Simulation summary

LiTaO2 (P6_3/mmc), H at an interstitial site, optimal growth conditions for forming the defect
functional: r²SCAN with HSE06 band edges
remark: further charges may be stable
energy of formation for net charge +1 with the electron chemical potential at the VBM: 1.43 eV
energy of formation for net charge -1 with the electron chemical potential at the VBM: 4.93 eV

ScAsS3 (Pnma), interstitial S, in the growth that favours it most
functional: r²SCAN+rVV10 with HSE06 band edges
remark: further charges may be stable
energy of formation for net charge -2 with the electron chemical potential at the VBM: 4.81 eV

cerussite (lead carbonate) (Pnma), La substituting for Pb, optimal growth conditions for forming the defect
functional: r²SCAN with HSE06 band edges
energy of formation for net charge +1 with the electron chemical potential at the VBM: -2.89 eV
energy of formation for net charge -1 with the electron chemical potential at the VBM: 4.72 eV

Ca3Al2Si3O12 garnet, Mn substituting for Al, optimal growth conditions for forming the defect
functional: r²SCAN with HSE06 band edges
energy of formation for net charge +1 with the electron chemical potential at the VBM: -2.61 eV
energy of formation for net charge 0 with the electron chemical potential at the VBM: 0.21 eV
energy of formation for net charge -1 with the electron chemical potential at the VBM: 4.20 eV
energy of formation for net charge -2 with the electron chemical potential at the VBM: 11.65 eV

galena (lead sulfide), P substituting for S, optimal growth conditions for forming the defect
functional: r²SCAN+rVV10 with HSE06 band edges
energy of formation for net charge +1 with the electron chemical potential at the VBM: 1.38 eV
energy of formation for net charge 0 with the electron chemical potential at the VBM: 0.69 eV
energy of formation for net charge -1 with the electron chemical potential at the VBM: 0.69 eV

Na5Pr4Si4O16F (I-4), Si vacancy, in the growth that favours it most
functional: r²SCAN with HSE06 band edges
energy of formation for net charge -2 with the electron chemical potential at the VBM: 9.55 eV
energy of formation for net charge -3 with the electron chemical potential at the VBM: 13.03 eV
energy of formation for net charge -4 with the electron chemical potential at the VBM: 16.23 eV

KCaF3 (potassium calcium fluoride) (Pnma), Ca antisite on the K site, optimal growth conditions for forming the defect
functional: r²SCAN with HSE06 band edges
remark: further charges may be stable
energy of formation for net charge +1 with the electron chemical potential at the VBM: -6.51 eV
energy of formation for net charge -1 with the electron chemical potential at the VBM: 10.57 eV

AgGaSiSe4 (I-4), H at an interstitial site, optimal growth conditions for forming the defect
functional: r²SCAN+rVV10 with HSE06 band edges
energy of formation for net charge +1 with the electron chemical potential at the VBM: 0.46 eV
energy of formation for net charge 0 with the electron chemical potential at the VBM: 2.55 eV
energy of formation for net charge -1 with the electron chemical potential at the VBM: 3.32 eV

Sm(IO3)3 (samarium iodate) (P2_1/c), Ca substituting for Sm, μi fixed by the host's decomposition phases
functional: r²SCAN with HSE06 band edges
energy of formation for net charge +1 with the electron chemical potential at the VBM: 1.56 eV
energy of formation for net charge 0 with the electron chemical potential at the VBM: 1.76 eV
energy of formation for net charge -1 with the electron chemical potential at the VBM: 2.89 eV

10H-ZnS (P63mc), N on S's site, site 2b at 1/3 2/3 0.88, in the growth that favours it most
functional: r²SCAN with HSE06 band edges
remark: further charges may be stable
energy of formation for net charge -1 with the electron chemical potential at the VBM: 3.21 eV

IrAs3 (iridium triarsenide) (Im-3), Sn substituting for As, optimal growth conditions for forming the defect
functional: r²SCAN with HSE06 band edges
energy of formation for net charge 0 with the electron chemical potential at the VBM: 0.31 eV
energy of formation for net charge -1 with the electron chemical potential at the VBM: 0.31 eV

Cs2SO4 (cesium sulfate) (Pnma), Cl substituting for O, Wyckoff 4c, x = 0.44, y = 0.25, z = 0.59, in the chemical potential limit that most favors the defect
functional: r²SCAN with HSE06 band edges
energy of formation for net charge +1 with the electron chemical potential at the VBM: -1.06 eV
energy of formation for net charge 0 with the electron chemical potential at the VBM: 2.03 eV
energy of formation for net charge -1 with the electron chemical potential at the VBM: 5.64 eV

Zn4B6O13 (I-43m), Zn vacancy, optimal growth conditions for forming the defect
functional: r²SCAN with HSE06 band edges
energy of formation for net charge +2 with the electron chemical potential at the VBM: 2.02 eV
energy of formation for net charge +1 with the electron chemical potential at the VBM: 2.73 eV
energy of formation for net charge 0 with the electron chemical potential at the VBM: 4.15 eV
energy of formation for net charge -1 with the electron chemical potential at the VBM: 5.17 eV
energy of formation for net charge -2 with the electron chemical potential at the VBM: 7.80 eV

1T-HfS2 (P-3m1), interstitial H, in the growth that favours it most
functional: r²SCAN+rVV10 with HSE06 band edges
energy of formation for net charge +1 with the electron chemical potential at the VBM: 0.01 eV
energy of formation for net charge -1 with the electron chemical potential at the VBM: 3.36 eV

Ga2SiS (I-42d), interstitial Si, in the growth that favours it most
functional: r²SCAN with HSE06 band edges
energy of formation for net charge -2 with the electron chemical potential at the VBM: 5.86 eV